Computed values

Mg5GaSn in P4/mmm was studied in r2SCAN+SOC, where its ΔE_f equals -0.14 eV/atom.
Within GGA-PBEsol, Na2BeGeSe4 in I-4 is found to have a static dielectric constant of 10.8.